Simulation summary

TASK run on unsaturated Si bond on an Si atom bonded to one Ge, one O and one Si near the interface of HfO2/SiO2 on Si0.75Ge0.25(001) with the in-plane lattice constant of Si, Si0.75Ge0.25 side, 0.6 Å from interface 1, i.e. the upper (001) face of Si0.75Ge0.25 meeting SiO2 (remark: one site in one model; shallow levels aren't counted) finished: charge state with minimum formation energy at the Si0.75Ge0.25 VBM = 1 e, stable charge state at the CBM of Si0.75Ge0.25 = 0.00 e
TASK run on a Si vacancy near the interface of SiO2 on Si0.75Ge0.25(001) strained to Si, 8.9 Å into the Si0.75Ge0.25 from interface 2, at a site bonded to 1 Ge + 3 Si (remark: one site in one model; shallow levels aren't counted; a nearby site is lower; a lower state of another sort isn't counted) finished: charge state with minimum formation energy at the Si0.75Ge0.25 VBM = 0.00 e, stable charge state at the CBM of Si0.75Ge0.25 = -2 e